Calculated properties

- TlCu2Te2 (thallium copper telluride) (space group I4/mmm): r²SCAN+rVV10 volume 24.3 Å^3/atom